First-principles data

| Compound | Space group | Case | Theory | Remark | Result |
|---|---|---|---|---|---|
| α-Al2O3 | R-3c | Os on Al's site, charge -2, spin 1/2, about C1 symmetry, nucleus: Al with 6 O at 1.74 to 2.05 Å, 3.53 Å from the atom with the most spin | HSE06 hybrid DFT | this charge is never the stable one | ²⁷Al nuclear quadrupole coupling constant (NQCC) -10.4 MHz; asymmetry of the EFG tensor 0.33; net spin within the atom's Voronoi cell 0.001 electrons; atomic s spin population ρ_s (PAW sphere) 0.001 electrons; p-projected spin magnetization within the atom's PAW sphere 0.001 electrons |
| wurtzite AlN | - | boron–calcium complex (B_Al–Ca_Al), charge 0, spin 1/2, about Cs symmetry, nucleus: Al with 4 N at 1.87 to 1.92 Å, 1.92 Å from the atom with the most spin | HSE06 hybrid DFT | - | ²⁷Al nuclear quadrupole coupling constant (NQCC) 5.26 MHz; asymmetry of the EFG tensor 0.08; net spin within the atom's Voronoi cell 0.002 electrons; atomic s spin population ρ_s (PAW sphere) -0.003 electrons; p-projected spin magnetization within the atom's PAW sphere -0.005 electrons; N_d↑ − N_d↓ in the atom's PAW sphere 0.004 electrons |